According to r2SCAN+rVV10, Ca$_2$Fe(CN)$_6$ (#162) has a volume of 15.4 Å³/atom. According to DFT-r2SCAN, KTiO(BO3) (P3) has a volume of 13.0 Å³/atom.